According to r2SCAN meta-GGA, Co<sub>2</sub>KP<sub>2</sub> (space group I4/mmm) has an electron–phonon coupling constant times mean square phonon energy (r2SCAN, including any spin–orbit correction) of 169 meV² and a logarithmic average phonon frequency ω<sub>log</sub> of 24.2 meV. According to Eliashberg theory (on r2SCAN's linear response, with PBEsol's spin-orbit correction), TaTe<sub>3</sub> (space group Cmcm) has an electron–phonon coupling constant times mean square phonon energy (r2SCAN, including any spin–orbit correction) of 80 meV² and a r2SCAN logarithmically averaged phonon energy ħω_log, with the spin-orbit coupling correction if any of 10.8 meV. At the Eliashberg theory (on r2SCAN's linear response, with PBEsol's spin-orbit correction) level, C<sub>2</sub>TaTh (space group Pnma) shows an electron–phonon coupling constant times mean square phonon energy (r2SCAN, including any spin–orbit correction) of 817 meV² and a r2SCAN logarithmically averaged phonon energy ħω_log, with the spin-orbit coupling correction if any of 28.3 meV. At the r2SCAN meta-GGA level, CaRuSi (space group P4/nmm) shows an electron–phonon coupling constant times mean square phonon energy (r2SCAN, including any spin–orbit correction) of 133 meV² and a r2SCAN logarithmically averaged phonon energy ħω_log, with the spin-orbit coupling correction if any of 19.6 meV.